DFT results

formula  symmetry  method  formation energy per atom [eV per atom]
Ba2BN2Cl  R-3m  SG4  -1.4